{"compound": "ordered Ga0.5Al0.5P0.375As0.625", "space_group": "Pm", "system": "-1.6% uniaxial strain along [010]", "method": "DFT-PBEsol", "a [angstrom]": 6.857, "cell length b [angstrom]": 3.878, "c lattice constant [angstrom]": 12.99, "mass density [g/cm3]": 4.107, "avg. NN distance rNN [angstrom]": 2.390, "minimum first-shell coordination distance d_min of P [angstrom]": 2.364}
{"compound": "RbAgBr2", "space_group": "P-3m1", "method": "DFT-PBEsol", "mean atomic volume [Å3/atom]": 29.8}
{"compound": "ordered Cs0.5Li0.5TaO3", "space_group": "R3m", "method": "SevenNet-l3i5 (machine-learned potential)", "softest optical mode frequency at q = 0 (negative if unstable) [cm-1]": 97.84}
{"compound": "ordered ZnS0.5Se0.5", "space_group": "P-4m2", "system": "+0.75% biaxial strain in the (110) plane", "method": "DFT-PBE", "a [angstrom]": 3.952, "c lattice constant [angstrom]": 5.630, "mass density [g/cm3]": 4.567, "avg. NN distance rNN [angstrom]": 2.405, "minimum first-shell coordination distance d_min of Se [angstrom]": 2.469, "largest Se–ligand distance in the first coordination shell [angstrom]": 2.469}